orthorhombic SiN (space group #61) / r²SCANh / atomic volume 12 Å³ per atom
tetragonal BiTlSe2 (space group #123) / r²SCAN+rVV10 / atomic volume 28 Å³ per atom